Relaxed structures from a DFT study of the gas-phase addition Nb((CH3)3CN)(N(CH3)2)3 + BCl3 → Nb(BCl2NC(CH3)3)(N(CH3)2)3Cl

They can include metastable forms and fragments. Learned potentials proposed many of the starting structures.

A free molecule (1 B, 10 C, 3 Cl, 27 H, 4 N and 1 Nb atoms, singlet), relaxed in ωB97X-D3(BJ):
46
pbc="F F F"
Nb 0.612 -0.48 0.003
C -1.734 1.092 1.848
H -1.299 1.831 1.158
H -2.435 1.619 2.512
H -0.932 0.672 2.469
C -2.475 -0.02 1.098
C -3.627 0.618 0.307
H -4.212 -0.133 -0.239
H -3.247 1.353 -0.418
H -4.308 1.142 0.997
C -3.017 -1.007 2.145
H -3.648 -0.475 2.876
H -2.181 -1.481 2.677
H -3.627 -1.793 1.681
N -1.538 -0.729 0.179
B -1.893 -1.82 -0.561
Cl -3.47 -2.57 -0.873
Cl -0.525 -2.689 -1.386
C 1.547 2.428 0.089
H 1.362 2.32 -0.984
H 0.922 3.251 0.482
H 2.604 2.72 0.236
N 1.261 1.186 0.794
C 1.614 1.33 2.208
H 1.423 0.406 2.762
H 1.032 2.151 2.666
H 2.686 1.581 2.302
C 2.58 -2.797 -0.493
H 1.74 -3.376 -0.093
H 3.459 -2.996 0.147
H 2.809 -3.153 -1.515
N 2.281 -1.377 -0.488
C 3.474 -0.577 -0.738
H 3.222 0.48 -0.892
H 4.179 -0.648 0.111
H 3.997 -0.935 -1.644
C 0.984 -0.134 -3.046
H 0.249 -0.64 -3.698
H 1.381 0.738 -3.599
H 1.803 -0.835 -2.848
N 0.361 0.283 -1.802
C -0.773 1.159 -2.059
H -0.483 1.974 -2.746
H -1.142 1.611 -1.13
H -1.611 0.602 -2.516
Cl 0.592 -1.882 2.019

The reactants' complex (1 B, 10 C, 3 Cl, 27 H, 4 N and 1 Nb atoms, singlet), relaxed in ωB97X-D3(BJ):
46
pbc="F F F"
Nb -0.497 -0.38 0.326
C 2.278 1.713 -1.697
H 2.816 2.104 -2.575
H 2.994 1.154 -1.075
H 1.904 2.566 -1.113
C 1.118 0.807 -2.136
C 0.1 1.617 -2.951
H -0.311 2.441 -2.348
H -0.739 0.981 -3.27
H 0.575 2.044 -3.849
C 1.655 -0.372 -2.962
H 2.371 -0.961 -2.368
H 2.166 -0.009 -3.868
H 0.834 -1.038 -3.264
N 0.459 0.271 -0.965
C -2.136 -2.907 0.174
H -3.24 -2.819 0.181
H -1.8 -2.916 1.221
H -1.875 -3.892 -0.261
N -1.513 -1.833 -0.575
C -1.892 -1.869 -1.973
H -1.41 -1.053 -2.524
H -1.598 -2.828 -2.444
H -2.987 -1.759 -2.094
C 0.494 -2.03 2.621
H -0.588 -1.983 2.806
H 0.771 -3.093 2.488
H 0.998 -1.663 3.536
N 0.872 -1.237 1.462
C 2.308 -1.255 1.258
H 2.571 -0.676 0.365
H 2.841 -0.823 2.128
H 2.679 -2.29 1.126
C -0.194 1.382 3.031
H 0.903 1.33 2.98
H -0.568 0.471 3.508
H -0.491 2.249 3.645
N -0.737 1.514 1.666
C -0.195 2.749 1.07
H -0.492 3.626 1.669
H 0.901 2.683 1.041
H -0.569 2.873 0.048
Cl -2.63 1.297 -0.267
B -2.258 1.415 1.586
Cl -2.682 -0.312 2.231
Cl -3.206 2.713 2.412

An intermediate (1 B, 10 C, 3 Cl, 27 H, 4 N and 1 Nb atoms, singlet), relaxed in ωB97X-D3(BJ):
46
pbc="F F F"
Nb -0.144 -0.67 0.319
C -0.544 2.198 -1.588
H -0.408 3.17 -2.086
H -0.496 2.362 -0.506
H -1.544 1.816 -1.845
C 0.537 1.214 -2.057
C 0.549 1.264 -3.593
H -0.445 1.046 -4.006
H 1.267 0.561 -4.03
H 0.837 2.281 -3.901
C 1.912 1.643 -1.525
H 1.92 1.638 -0.424
H 2.161 2.662 -1.862
H 2.69 0.954 -1.882
N 0.242 -0.153 -1.519
C -2.446 -1.638 1.981
H -3.411 -1.133 2.171
H -1.737 -1.306 2.753
H -2.602 -2.725 2.099
N -1.949 -1.321 0.655
C -2.879 -1.67 -0.41
H -2.465 -1.408 -1.393
H -3.08 -2.756 -0.41
H -3.837 -1.136 -0.275
C 1.314 -1.54 2.804
H 0.377 -1.148 3.225
H 1.376 -2.618 3.038
H 2.152 -1.034 3.319
N 1.373 -1.307 1.373
C 2.644 -1.698 0.78
H 2.66 -1.484 -0.297
H 3.476 -1.15 1.259
H 2.818 -2.781 0.908
C -1.645 1.628 1.671
H -1.859 1.644 2.757
H -2.465 1.113 1.156
H -1.632 2.678 1.324
N -0.372 0.973 1.406
C 0.716 1.694 2.05
H 0.83 2.706 1.62
H 0.52 1.815 3.133
H 1.667 1.161 1.922
Cl 0.155 -2.863 -1.084
B 0.436 -1.384 -2.355
Cl 2.152 -1.642 -2.999
Cl -0.821 -1.654 -3.677
